Within RPBE ΔSCF on r2SCAN+rVV10 geometries, an N atom (bonded to 2 C and Sn, and to Si of the surface; N-C 1.46 to 1.47 Å, N-Sn 2.46 Å, N-surface Si 1.86 Å; one of 2 alike) of intact adsorbed Sn(NMe2)4 on clean Si-Co-Si trilayer-terminated CoSi₂(111) (adsorbed at an areal density of 0.91/nm²) (remark: its lab check passed, but had no case like this; partly dissociated, with a bond stretched by over 18%; at best metastable, as a reacted form is lower) is found to have a core-level N 1s binding energy (from the Fermi level, calibrated to one measured line) of 398.53 eV.
Within r2SCAN on r2SCAN+rVV10 geometries, an O atom (in Cl2HMoO2; bonded to Mo; accepting an H bond from O) of reacted MoO2Cl2 (split into Cl2MoO (on Ge and H) and O (on Ge and Si)) on Si0.5Ge0.5(100), with OH on each dimer's Si and H on its Ge, on alternate sides of the row (coverage 0.82 per nm²) (remark: one random arrangement of the alloy; other products may be lower) is found to have a Bader charge of O (ground state) of -0.78 e.
an isolated pair of neutral Y and Os atoms (lowest electronic state found, relative to the separate atoms) was studied in scalar-relativistic r2SCAN (remark: not checked against measurements; lacks spin-orbit coupling, which matters here), where its interaction energy (1.8 Å apart) equals -1.329 eV and its interaction energy (2 Å apart) equals -3.767 eV.
N on O's site in amorphous In-Ga-Zn oxide (In:Ga:Zn = 3:2:1) (at an O site originally bonded to Ga at 1.82 Å, Zn at 1.88 Å, In at 2.14 Å) was studied in r²SCAN (remark: a learned potential made the glass; not checked against measurements, and a related check on crystals missed; a single hole may be bound too weakly; one site in one model), where its transition level below conduction band (+1/0) equals -0.11 eV, its transition level below conduction band (0/-1) equals -0.10 eV, its transition level above valence band (+1/0) equals 1.43 eV and its transition level above valence band (0/-1) equals 1.43 eV.
the gas-phase reaction InMe(OH)2 → In(OH)2 + Me was studied in ωB97M(2)//PBE0-D3(BJ) (remark: not checked against measurements), where its bond dissociation enthalpy at 298 K equals 265.2 kJ/mol.
Within PBEsol, Sn at the fcc Au Σ5 (310)[001] symmetric tilt GB (one solute per 0.54 nm² of boundary area) (remark: only its sign in r2SCAN was checked against measurements) is found to have a Rice-Wang change in the work of separation per solute atom (negative if embrittling) (solute at its most stable site on either fracture surface) of -0.47 eV.
H₂ on clean InP(110) (molecular adsorption, coverage 0.68 nm⁻²) was studied in r2SCAN+rVV10, where its net Bader charge on the adsorbate equals 0.00 e and its vacuum level shift on adsorption equals -0.06 eV.
Within ωB97M-V/C-PCM//B3LYP-D4, aqueous-phase scission of the yttrium–oxygen bond in YF₂(H₂O)-OY(OH)₂(H₂O) (a molecular model for Y₂O₃) by the HF₂⁻ ion (3 extra explicit H2O, [etchant] = 1 M, incoming ligand coordinates to the metal first) (remark: this method missed its lab check; includes the metal's uptake of water; the metal may hold too few waters; forms with a further bridge, which can be much lower, were left out) is found to have a Gibbs energy of the reactant complex relative to the separated reactants (25 °C) of -135.7 kJ/mol, a Gibbs energy of the first transition state relative to the separated reactants (Y-F forms, 25 °C) of -125.2 kJ/mol, a Gibbs energy of the first intermediate relative to the separated reactants (with the bond whole and a new group other than water on the metal, 25 °C) of -200.6 kJ/mol, a Gibbs energy of the second transition state relative to the separated reactants (Y-F forms, 25 °C) of -147.0 kJ/mol, a Gibbs energy of the second intermediate relative to the separated reactants (with the bond whole and a new group other than water on the metal, 25 °C) of -218.0 kJ/mol and a Gibbs energy of the product complex relative to the separated reactants (25 °C) of -158.9 kJ/mol.
Within r2SCAN+rVV10, charge-compensated Ba-doped tetragonal HfO₂ (P42/nmc) with Ba on 3.12% of cation sites and vacancies on 1.56% of O sites (in-plane lattice fixed to the polar phase's (001) plane at +1% biaxial strain, most stable orientation of this phase, one Hf₃₁BaO₆₃ special quasirandom structure) (remark: this method missed its lab check; the tetragonal cell is distorted, and is tetragonal only on average) is found to have a mean static permittivity (at fixed strain) of 33.2, a static permittivity normal to the film (at fixed strain, with its fourfold axis in the film's plane) of 37.1, a lowest principal static permittivity (at fixed strain) of 24.4, a middle principal static permittivity (at fixed strain) of 31.8 and a highest principal static permittivity (at fixed strain) of 43.3.
Within r2SCAN+rVV10, Ti-site-substituted SrTiO₃ in the perovskite structure (1 Ce per 4 f.u.) (stress-free, space group P1, pseudocubic axes a ≤ b ≤ c) (remark: not checked against measurements) is found to have a lattice constant a of 3.973 Å, a lattice constant b of 3.974 Å, a lattice constant c of 4.104 Å, a volume per formula unit of 64.81 Å³, a mean bond angle at the anions that join octahedra of 161.3 degrees and a largest deviation of a cell angle from 90° of 0.2 degrees.
An N atom (in NH4, which has no bond to the surface; bonded to 4 H; donating 3 H bonds to O) of reacted NH3 (turned into NH4 (with H from the slab, with no bond to the surface)) on OH-terminated anatase TiO₂(001) (4.7 terminal OH nm⁻²) (adsorbed at an areal density of 0.78/nm²) was studied in PBEsol ΔSCF on r2SCAN+rVV10 geometries (remark: the real surface's full reconstruction is left out; other products may be lower), where its core-level N 1s binding energy (from the vacuum level of the adsorbate-free surface, calibrated to one measured line) equals 407.33 eV.
Within RPBE//rev-vdW-DF2, the reaction of MoCl₅(g) with 5 SiH(CH₃)₃(g) to give Mo(s), 5 SiCl(CH₃)₃(g) and 5/2 H₂(g) (remark: this method missed its lab check, putting depositions too far uphill) is found to have an electronic reaction energy of -3.98 eV, a reaction free energy with each gas at 1 bar (200 °C) of -4.64 eV, a reaction free energy with each gas at 1 bar (300 °C) of -4.77 eV and a reaction free energy with each gas at 1 bar (400 °C) of -4.89 eV.
Interstitial H paired with antisite C on the Si sublattice in 4H-SiC (4H polytype, charge 0, Cs symmetry, local vibrational mode: the 3rd highest of 5, a bend or wag of H across its bond to C) was studied in HSE06 at r2SCAN's lattice, where its harmonic wavenumber equals 1012 cm-1.
Ru(C2H5) adsorbed on Ru(10-15) was studied in rev-vdW-DF2, where its net Bader charge on the adsorbate equals -0.13 e, its work function change on adsorption (one adsorbate per 1.35 nm²) equals -0.60 eV and its highest harmonic wavenumber of the adsorbate equals 3045 cm-1.
the gas-phase insertion CuCl + SiF2 → Cu(SiClF2) was studied in ωB97X-D3(BJ), where its reaction entropy at 298 K and 1 bar equals -147.9 J/(mol K) and its zero-point contribution to the reaction enthalpy equals 7.6 kJ/mol.
Within r2SCAN+rVV10, Rh_2 on ML 1T-PtSe₂ (remark: this method missed its lab check; reactions weren't searched for, so a lower one may exist) is found to have an energy of a form that breaks surface bonds, relative to the lowest intact form of -1.56 eV.
a free-standing HfO₂ slab (parent phase: tetragonal P42/nmc, orientation: (101), cation layers: 5) (orientation given for a 3.6 × 3.6 × 5.2 Å bulk cell, each surface carrying 3 adsorbed H₂O per 45 Å²) was studied in r2SCAN+rVV10 (remark: this method missed its lab check; it may have no barrier to the lower form; only metastable), where its surface energy (mean of both faces, relative to the crystal and free H2O at 0 K) equals 0.03 J/m² and its energy change from the bare film (per H2O taken up, negative if favorable) equals -1.419 eV.
A surface Al atom (bonded to 2 O and F, and to Cl of the adsorbate; 1.6 Å below the adsorbate-free surface's top heavy atom) beside reacted BCl3 (split into BCl2 (on O) and Cl (on Al)) on non-crystalline Al₂O₃ carrying 7.2 fluorine atoms per nm² of surface (adsorbed at an areal density of 0.90/nm²) was studied in HSE06 ΔSCF on r2SCAN+rVV10 geometries (remark: its lab check passed, but had no case like this; one small patch, and a learned potential made the glass; the surface is metastable, as it has a lower form; its calibration, in a metal, may not carry over; other products may be lower), where its core-level Al 2p3/2 binding energy (from the vacuum level of the adsorbate-free surface, calibrated to one measured line) equals 81.37 eV.
WAl₄ (space group Cm) (relaxed using the r2SCAN functional, c the shortest axis and b the longest) was studied in r2SCAN + spin-orbit coupling, where its product ρλ of resistivity and mean free path (constant mean free path, from the conductivity's mean over directions) equals 35.4 ×10⁻¹⁶ Ω m².
Within ωB97X-D3(BJ), gaseous SiCl(NMe2)⁺ (doublet, cation of: chloro(dimethylamido)silicon) is found to have a zero-point energy of 2.336 eV.
An O atom (bonded to 3 Ga at 1.86 to 1.94 Å) (the highest in coupling of 3 such) in amorphous Ga2O3 (defect-free, quenched sample 2) was studied in r2SCAN with semicore states (remark: such values missed their lab check; a learned potential made the glass), where its quadrupole coupling C_Q of ¹⁷O equals 5.79 MHz.
silicon dangling bond with two N neighbors and one O neighbor, near the interface between Si(001) and Si₂N₂O (3.4 Å into the amorphous Si2N2O from interface 2, total charge 0, reaction: Si-H + HF → Si-F + H2) was studied in HSE06 (remark: one path at one site in one model; not checked against measurements), where its energy of the transition state relative to the neutral passivated site alone and HF in the gas equals 1.83 eV, its energy of the final state relative to the neutral passivated site alone and HF in the gas equals -0.41 eV and its reaction energy from separated reactants to separated products equals -0.73 eV.
The reaction O-[C5H13O2Si]* + HfCp(NMe2)3 → O-Hf(C5H5)(NMe2)2* + [C5H13O2Si]NMe2 (HfCp(NMe2)3 = (cyclopentadienyl)tris(dimethylamido)hafnium) at a full inhibitor layer of trimethoxy(propyl)silane (bound by Si(nPr)(OMe)3 + H* → SiC5H13O2* + CH4O; 2.8 per nm²), less one molecule per cell, on a-SiO₂ slab with 4.1 surface OH per nm² (cell footprint 1.45 nm²) was studied in r2SCAN+rVV10 (remark: not checked against measurements; one patch of a glass that a learned potential made; the separated products may be too high; the slab has a lower form), where its reaction energy (from the separated reactants to the separated products) equals 0.07 eV.
P replacing Si paired with P replacing Si in β-Si₃N₄ (charge -1, spin 1/2, about C1 symmetry, nucleus: Si with 4 N at 1.73 to 1.75 Å, 2.88 Å from the atom with the most spin) was studied in HSE06 (remark: this charge is never the stable one; the isotropic part lacks core polarization), where its isotropic ²⁹Si hyperfine coupling a equals -29.6 MHz and its axial ²⁹Si hyperfine coupling b (A∥ = a + 2b) equals -2.13 MHz.
the aqueous equilibrium [HfF6]²⁻ + F⁻ ⇌ [HfF7]³⁻ was studied in ωB97M-V/C-PCM//B3LYP-D4 with no outer waters (remark: the same calculation in ωB97M-V/SMD missed its lab check), where its log10 of the binding constant at 25 °C equals -4.2.
Within optB88-vdW//r2SCAN+rVV10, the reaction MoCp2H2 → C10H11Mo* + H* (by C-H scission; MoCp2H2 = bis(cyclopentadienyl)dihydridomolybdenum) at a full inhibitor layer of acetic acid (bound by AcOH → C2H3O2* + ½ H2; 7.4 per nm²) on bare W(110) (1.48 nm² cell) (remark: not checked against measurements; from a constrained structure, not a true saddle) is found to have a transition-state energy (relative to the separated reactants) of 7.47 eV and an activation barrier (from the adsorbed state) of 8.08 eV.
The reaction O-H* + SiMe2(NMe2)2 → O-SiMe2(NMe2)* + HNMe2 (with further changes of bonds; SiMe2(NMe2)2 = bis(dimethylamino)dimethylsilane) on amorphous WO₃ surface bearing 4.1 OH groups per square nanometer, a model of the native oxide on W metal (1.46 nm² supercell, gas pressure 10 Pa) was studied in transition-state theory on r2SCAN+rVV10 (remark: this method missed its lab check on sticking probabilities; a lower path may exist; one patch of a glass that a learned potential made; other bonds change too; the saddle may be that of another motion), where its log10 of the net rate per site in s⁻¹, ignoring competing reactions (150 °C) equals 4.3, its log10 of the net rate per site in s⁻¹, ignoring competing reactions (250 °C) equals 4.3, its log10 of the net rate per site in s⁻¹, ignoring competing reactions (350 °C) equals 4.2 and its log10 of the net rate per site in s⁻¹, ignoring competing reactions (450 °C) equals 4.2.
polar orthorhombic (space group No. 29) HfO₂ co-substituted with Al (12.5% of cation sites) and Ge (6.25% of cation sites) plus compensating O-site vacancies (3.12% of O sites) (zero stress, single Hf₂₆Al₄Ge₂O₆₂ SQS, single domain, axis 1 ∥ long axis, axis 3 ∥ P (fluorite reference)) was studied in HSE06 (remark: not checked against measurements; the polar phase is strongly distorted), where its elastic constant C44 equals 69 GPa, its elastic constant C55 equals 39 GPa and its elastic constant C66 equals 68 GPa.
the PH(NCO) + H⁺ + 2e⁻ channel in the electron ionization of gas-phase PH₂(NCO) was studied in ωB97M-V//ωB97X-D3(BJ) (remark: not checked against measurements), where its thermochemical threshold energy at 0 K equals 16.69 eV.
Within rev-vdW-DF2, MoF6 (space group Pnma) (remark: not checked against measurements; has imaginary modes) is found to have a harmonic free energy of formation at 200 °C (from solid Mo and F2 gas at 1 bar) of -2.261 eV/atom, a harmonic free energy of formation at 300 °C (from solid Mo and F2 gas at 1 bar) of -2.199 eV/atom and a harmonic free energy of formation at 400 °C (from solid Mo and F2 gas at 1 bar) of -2.139 eV/atom.
Within PBE0-D3(BJ)//ωB97X-D3(BJ), dissociative ionization of gaseous C₂F₃Br to CFBr⁺ + CF₂ + 2e⁻ by electron impact (parent molecule: bromotrifluoroethylene) is found to have a thermochemical threshold energy at 0 K of 13.53 eV.
Within a mean-field microkinetic model on RPBE//rev-vdW-DF2 (worse than guessing on published processes), thermal atomic layer deposition of CoAl on the Al/Co-terminated CoAl(110) surface with Co(iPr-DAD)2 followed by Al(CH₃)₂Cl and then H₂ (doses: 10 Pa for 2 s then 100 Pa for 10 s then 100 Pa for 10 s, with 5 s purges, iPr-dad: 1,4-diisopropyl-1,4-diazabutadiene) (remark: this model missed its lab check; the model has no sink for the precursor's carbon, so any that stays limits growth; no growth of CoAl; that may be false, as this functional puts deposition too far uphill) is found to have a net Al growth per cycle (200 °C) of 0.00 atoms/nm², a net Co growth per cycle (200 °C) of 0.00 atoms/nm², a net Al growth per cycle (300 °C) of 0.00 atoms/nm² and a net Co growth per cycle (300 °C) of 0.00 atoms/nm².